Within r²SCAN+rVV10, CaMg2Bi2(10-11) covered by Co2Si(101) (remark: this method failed a lab check: work of separation) is found to have a work of separation of 1.90 J/m².

Within HSE06+SOC, Zn0.75Mg0.25S0.125Se0.875/Ge, (110) orientation, at the in-plane lattice constant of Ge (remark: this method failed a lab check: barrier for electrons) is found to have an electron barrier from the first layer into the second of -0.047 eV.

La0.7Si0.3O1.65/Si was studied in r²SCAN with hybrid band edges (remark: a learned potential made the glass; this method failed its lab check), where its electron barrier equals 2.28 eV and its hole barrier equals 2.641 eV.

Within DFT-r2SCAN, a film of Ag3Zn on HfSiO4 (remark: a learned potential made the glass; this method failed a lab check: effective work function on HfO₂) is found to have an effective work function of 4.098 eV.

Within HSE06+SOC, Al0.6875Ga0.3125As/Al0.3125Ga0.6875As0.8125P0.1875, (110) orientation, at the in-plane lattice constant of GaAs is found to have an electron barrier from the first layer into the second of 0.039 eV, a hole barrier from the first layer into the second of -0.152 eV, a calculated first layer's gap of 1.950 eV and a calculated second layer's gap of 1.836 eV.

CuPd(110) on W2B(101) (CuAl2 structure) was studied in r²SCAN+rVV10, where its work of separation equals 4.36 J/m², its work of adhesion (at most twice the metal's surface energy) equals 3.90 J/m², its contact angle equals 0 degrees and its spacing equals 1.89 Å.

P-3m1 HfS2(0001) on P-4m2 Si3Ge(112) [diamond structure (110)] was studied in r²SCAN+rVV10, where its work of separation equals 0.38 J/m², its shortest distance across equals 2.20 Å and its interface dipole equals 0.81 eV.

TiCu on GaAs(001) was studied in r²SCAN with HSE06 band edges (remark: this method failed its lab check), where its electron barrier equals 0.54 eV and its hole barrier equals 0.69 eV.